Q: What does HSE06@PBE give for moissanite-6H (SiC) (started as P63mc (form 2))?
A: The calculated VBM–CBM gap is 2.93 eV.
When it is measured, the band gap is 3.03 eV (6H, 0 K, indirect).

Task: estimate the hybrid DFT (HSE06) result for an isolated sheet of Cd2SSe.
Answer: calculated VBM–CBM gap 1.30 eV

Q: What does DFT-PBEsol give for MgAlSe2I (P2/m)?
A: The calculated VBM–CBM gap is 1.04 eV.

Q: What does DFT-PBEsol give for tetragonal Li3CuO3 (#136)?
A: The calculated VBM–CBM gap is 1.17 eV.
Experimentally, Li3CuO3 (phase not stated) has a band gap of 0.88 eV (298 K, n-type).

Q: What does GLLB-SC give for an isolated sheet of BiSbTe3?
A: The calculated VBM–CBM gap is 1.43 eV.

Task: estimate the DFT (r2SCAN) result for B3N2P (Imm2).
Answer: calculated VBM–CBM gap 1.03 eV

Q: What does DFT (r2SCAN) give for hexagonal HfMoN2 (#187) (at 5 GPa)?
A: The calculated VBM–CBM gap is 0.00 eV.

Q: What does DFT-PBE give for trigonal HfTi2CN2 (#156) (on the lattice of HfZr2CN2)?
A: The calculated VBM–CBM gap is 0.00 eV.